With MACE-MPA-0 (machine-learned potential), we obtain for Ti3Ag3Au [Cmcm] (Cmcm order with 44% unlike pairs) a formation energy from the elements of -0.11 eV/atom.
With r2SCAN meta-GGA, we obtain for monoclinic Sc3In2BN6 [Pm, #6] a formation energy from the elements of -0.98 eV/atom.
Calculations on tetragonal NiK2H4 [I4/mmm, #139] with r2SCAN meta-GGA yield a formation energy from the elements of -0.17 eV/atom.
With LAK, we obtain for Ti2NbN3 [Immm] (remark: doubtful: it includes the strain energy of another functional's geometry) a formation energy from the elements of -1.57 eV/atom.